Formula & Symmetry & System & Method & Remark & Result \\
\hline
C & Fd$\bar{3}$m & substitutional bromine atom (BrC), 1E20 defects/cc, defect charge +1, free-carrier scattering off & r²SCAN + T-matrix and Boltzmann transport & this method missed its lab check on dopants that give free carriers & lattice thermal conductivity at 300 K (with only the defect's mass change) 585 W/(m K); lattice thermal conductivity at 300 K (with only the defect's force-constant change) 546 W/(m K) \\
BN & F-43m & Sn on B's site, charge +1, no free-carrier scattering, 1e20 defects/cm³ & PBEsol (partly with r²SCAN force constants) + T-matrix and Boltzmann transport & the same calculation in r2SCAN missed its lab check on dopants that give free carriers; the defect's scattering is probably a little low; from a small supercell, whose images affect the defect strongly & lattice thermal conductivity at 300 K (with only the defect's force-constant change) 465 W/(m K) \\
beta-CSi & - & hafnium substitutional on silicon (HfSi), charge state q = 0 & r²SCAN + T-matrix and Boltzmann transport & this method missed its lab check; rough, as it's largely extrapolated to long waves & lattice thermal conductivity at 300 K (1e21 defects/cm³) 48.4 W/(m K) \\
zinc-blende InP & F-43m & vacancy on P's site, charge +3, no free-carrier scattering & HSE06 (partly with r²SCAN force constants) + T-matrix and Boltzmann transport & the same calculation in r2SCAN missed its lab check on dopants that give free carriers; the defect's scattering is probably a little low; a lower structure may have been missed; this charge state may not be the stable one & lattice thermal conductivity at 300 K (1e17 defects/cm³) 70.2 W/(m K); lattice thermal conductivity at 300 K (1e18 defects/cm³) 60.9 W/(m K); lattice thermal conductivity at 300 K (1e19 defects/cm³) 37.6 W/(m K); lattice thermal conductivity at 300 K (1e20 defects/cm³) 17.2 W/(m K); lattice thermal conductivity at 300 K (1e21 defects/cm³) 6.03 W/(m K) \\
monoclinic HfO$_2$ & - & silicon substitutional on hafnium (SiHf), direction-averaged, q = -2, n$_{def}$ = 1e20 cm⁻³, carrier-phonon scattering not included & HSE06 (partly with r²SCAN force constants) + T-matrix and Boltzmann transport & the same calculation in r2SCAN missed its lab check on dopants that give free carriers; the defect's scattering is probably a little low; the host's anharmonic force constants fit less well than usual & lattice thermal conductivity at 300 K (free paths limited by boundaries to 20 nm) 4.63 W/(m K); lattice thermal conductivity at 300 K (free paths limited by boundaries to 100 nm) 6.90 W/(m K); lattice thermal conductivity at 300 K (free paths limited by boundaries to 1000 nm) 9.48 W/(m K) \\
cubic In$_2$O$_3$ & - & vanadium substitutional on indium, In site with C2 symmetry, charge state +2, free-carrier scattering neglected, defect concentration 1 × 10²⁰ cm⁻³ & PBEsol (partly with r²SCAN force constants) + T-matrix and Boltzmann transport & the same calculation in r2SCAN missed its lab check on dopants that give free carriers; the defect's scattering is probably a little low & lattice thermal conductivity at 300 K (with only the defect's force-constant change) 10.6 W/(m K) \\
beta-Si3N4 & P63/m & Al on Si's site, charge -1, no free-carrier scattering, 1e20 defects/cm³, averaged over directions & PBEsol (partly with r²SCAN force constants) + T-matrix and Boltzmann transport & the same calculation in r2SCAN missed its lab check on dopants that give free carriers; the defect's scattering is probably a little low; this method makes the pure crystal's conductivity far too high & lattice thermal conductivity at 300 K (free paths limited by boundaries to 20 nm) 20.7 W/(m K); lattice thermal conductivity at 300 K (free paths limited by boundaries to 100 nm) 47.4 W/(m K); lattice thermal conductivity at 300 K (free paths limited by boundaries to 1000 nm) 92.6 W/(m K) \\
α-Al2O3 & R-3c & interstitial Li, charge +1, no free-carrier scattering, 1e20 defects/cm³, averaged over directions & HSE06 (partly with r²SCAN force constants) + T-matrix and Boltzmann transport & the same calculation in r2SCAN missed its lab check on dopants that give free carriers; the defect's scattering is probably a little low & lattice thermal conductivity at 300 K (with only the defect's force-constant change, as if it had no mass) 34.6 W/(m K) \\
wurtzite AlN & P63mc & Co on Al's site, charge -1, 3 unpaired electrons, no free-carrier scattering, 1e20 defects/cm³ & r²SCAN + T-matrix and Boltzmann transport & this method missed its lab check on dopants that give free carriers; the defect's scattering is probably a little low; leaves out scattering by the defect's spin or reorientation & lattice thermal conductivity at 300 K (perpendicular to c) 170 W/(m K); lattice thermal conductivity at 300 K (along c) 165 W/(m K) \\
ZnInGaO4 & R3m & Be on Zn's site, ordered model, neutral, averaged over directions & HSE06 (partly with r²SCAN force constants) + T-matrix and Boltzmann transport & the same calculation in r2SCAN missed its lab check; the real, disordered material conducts heat much less well & lattice thermal conductivity at 300 K (1e17 defects/cm³) 25.4 W/(m K); lattice thermal conductivity at 300 K (1e18 defects/cm³) 25.4 W/(m K); lattice thermal conductivity at 300 K (1e19 defects/cm³) 25.1 W/(m K); lattice thermal conductivity at 300 K (1e20 defects/cm³) 23.0 W/(m K); lattice thermal conductivity at 300 K (1e21 defects/cm³) 15.8 W/(m K) \\
diamond cubic Si & Fd$\bar{3}$m & substitutional iodine atom (ISi), +1 charge state, excluding phonon scattering by free carriers & HSE06 (partly with r²SCAN force constants) + T-matrix and Boltzmann transport & the same calculation in r2SCAN missed its lab check on dopants that give free carriers; rough, as its electronic state depends on the k-points & lattice thermal conductivity at 300 K (1e17 defects/cm³) 172 W/(m K); lattice thermal conductivity at 300 K (1e18 defects/cm³) 162 W/(m K); lattice thermal conductivity at 300 K (1e19 defects/cm³) 123 W/(m K); lattice thermal conductivity at 300 K (1e20 defects/cm³) 57.8 W/(m K) \\
wurtzite GaN & P63mc & B on N's site, charge +4, B relaxed off the site, like an interstitial beside a vacancy, no free-carrier scattering, 1e20 defects/cm³, averaged over directions & r²SCAN + T-matrix and Boltzmann transport & this method missed its lab check on dopants that give free carriers; the defect's scattering is probably a little low; rough, as a distortion around the defect is nearly unstable & lattice thermal conductivity at 300 K (free paths limited by boundaries to 20 nm) 11.7 W/(m K); lattice thermal conductivity at 300 K (free paths limited by boundaries to 100 nm) 18.9 W/(m K); lattice thermal conductivity at 300 K (free paths limited by boundaries to 1000 nm) 27.1 W/(m K) \\
monoclinic O$_2$Zr & P2$_1$/c & antimony substitutional on zirconium (SbZr), direction-averaged, q = +1, n$_{def}$ = 1e20 cm⁻³, carrier-phonon scattering not included & PBEsol (partly with r²SCAN force constants) + T-matrix and Boltzmann transport & the same calculation in r2SCAN missed its lab check on dopants that give free carriers; the host's anharmonic force constants fit less well than usual & lattice thermal conductivity at 300 K (with only the defect's mass change) 10.6 W/(m K) \\
MgO & Fm-3m & Gd on Mg's site, charge +1, no free-carrier scattering, 1e20 defects/cm³ & PBEsol (partly with r²SCAN force constants) + T-matrix and Boltzmann transport & the same calculation in r2SCAN missed its lab check on dopants that give free carriers & lattice thermal conductivity at 300 K (with only the defect's mass change) 42.8 W/(m K) \\
ZB AsGa & - & tungsten substitutional on gallium (WGa), defect conc. 1E20/cm3, q = +1, 2 unpaired e⁻, excl. free-carrier scattering & HSE06 (partly with r²SCAN force constants) + T-matrix and Boltzmann transport & the same calculation in r2SCAN missed its lab check on dopants that give free carriers; the defect's scattering is probably a little low; leaves out scattering by the defect's spin or reorientation & lattice thermal conductivity at 300 K (free paths limited by boundaries to 20 nm) 5.70 W/(m K); lattice thermal conductivity at 300 K (free paths limited by boundaries to 100 nm) 11.1 W/(m K); lattice thermal conductivity at 300 K (free paths limited by boundaries to 1000 nm) 18.6 W/(m K) \\
3C-GaP & - & yttrium substitutional on gallium (YGa), defect conc. 1E20/cm³, charge 0 & HSE06 (partly with r²SCAN force constants) + T-matrix and Boltzmann transport & the same calculation in r2SCAN missed its lab check; from a small supercell, whose images affect the defect strongly & lattice thermal conductivity at 300 K (free paths limited by boundaries to 20 nm) 6.29 W/(m K); lattice thermal conductivity at 300 K (free paths limited by boundaries to 100 nm) 12.7 W/(m K); lattice thermal conductivity at 300 K (free paths limited by boundaries to 1000 nm) 21.2 W/(m K) \\
zinc-blende InAs & F-43m & F on As's site, charge +2, F relaxed off the site, no free-carrier scattering, 1e20 defects/cm³ & HSE06 (partly with r²SCAN force constants) + T-matrix and Boltzmann transport & the same calculation in r2SCAN missed its lab check on dopants that give free carriers & lattice thermal conductivity at 300 K (with only the defect's mass change) 24.7 W/(m K) \\
cubic AsB & F$\bar{4}$3m & indium substitutional on boron (InB), defect conc. 1E20/cm³, charge 0 & PBEsol (partly with r²SCAN force constants) + T-matrix and Boltzmann transport & the same calculation in r2SCAN missed its lab check; from a small supercell, whose images affect the defect strongly & lattice thermal conductivity at 300 K (free paths limited by boundaries to 20 nm) 17.6 W/(m K); lattice thermal conductivity at 300 K (free paths limited by boundaries to 100 nm) 44.3 W/(m K); lattice thermal conductivity at 300 K (free paths limited by boundaries to 1000 nm) 80.0 W/(m K) \\
zinc blende BP & - & carbon substitutional on boron (CB), uncharged, spin magnetic moment 1 μ$_B$ & PBEsol (partly with r²SCAN force constants) + T-matrix and Boltzmann transport & the same calculation in r2SCAN missed its lab check; leaves out scattering by the defect's spin or reorientation; from a small supercell, whose images affect the defect strongly; sensitive to a small gap between the defect's levels & lattice thermal conductivity at 300 K (1e17 defects/cm³) 495 W/(m K); lattice thermal conductivity at 300 K (1e18 defects/cm³) 495 W/(m K); lattice thermal conductivity at 300 K (1e19 defects/cm³) 489 W/(m K); lattice thermal conductivity at 300 K (1e20 defects/cm³) 439 W/(m K); lattice thermal conductivity at 300 K (1e21 defects/cm³) 263 W/(m K) \\
beta-Ga$_2$O$_3$ & - & copper substitutional on gallium (CuGa), Ga(oct) site, charge state 0, spin S = 2/2, [defect] = 1 × 10²⁰ cm⁻³, directional average & HSE06 (partly with r²SCAN force constants) + T-matrix and Boltzmann transport & the same calculation in r2SCAN missed its lab check; leaves out scattering by the defect's spin or reorientation & lattice thermal conductivity at 300 K (free paths limited by boundaries to 20 nm) 5.51 W/(m K); lattice thermal conductivity at 300 K (free paths limited by boundaries to 100 nm) 8.84 W/(m K); lattice thermal conductivity at 300 K (free paths limited by boundaries to 1000 nm) 13.2 W/(m K) \\
zinc blende AlAs & F$\bar{4}$3m & sulfur substitutional on arsenic (SAs), 1E20 defects/cc, defect charge +1, free-carrier scattering off & r²SCAN + T-matrix and Boltzmann transport & this method missed its lab check on dopants that give free carriers; the defect's scattering is probably a little low & lattice thermal conductivity at 300 K (free paths limited by boundaries to 20 nm) 7.95 W/(m K); lattice thermal conductivity at 300 K (free paths limited by boundaries to 100 nm) 19.3 W/(m K); lattice thermal conductivity at 300 K (free paths limited by boundaries to 1000 nm) 41.4 W/(m K) \\
zinc blende GeSi & F$\bar{4}$3m & iron interstitial (Fe$_\text{i}$), ordered structure, neutral charge state, 2 unpaired electrons & r²SCAN + T-matrix and Boltzmann transport & this method missed its lab check; leaves out scattering by the defect's spin or reorientation; the real, disordered material conducts heat much less well & lattice thermal conductivity at 300 K (1e17 defects/cm³) 128 W/(m K); lattice thermal conductivity at 300 K (1e18 defects/cm³) 126 W/(m K); lattice thermal conductivity at 300 K (1e19 defects/cm³) 116 W/(m K); lattice thermal conductivity at 300 K (1e20 defects/cm³) 73.1 W/(m K); lattice thermal conductivity at 300 K (1e21 defects/cm³) 28.2 W/(m K) \\
zincite (OZn) & - & antimony substitutional on zinc (SbZn), direction-averaged, q = +3, n$_{def}$ = 1e20 cm⁻³, carrier-phonon scattering not included & PBEsol (partly with r²SCAN force constants) + T-matrix and Boltzmann transport & the same calculation in r2SCAN missed its lab check on dopants that give free carriers; the defect's scattering is probably a little low; the change in the bonds probably reaches beyond the atoms calculated & lattice thermal conductivity at 300 K (free paths limited by boundaries to 20 nm) 7.39 W/(m K); lattice thermal conductivity at 300 K (free paths limited by boundaries to 100 nm) 12.0 W/(m K); lattice thermal conductivity at 300 K (free paths limited by boundaries to 1000 nm) 17.2 W/(m K) \\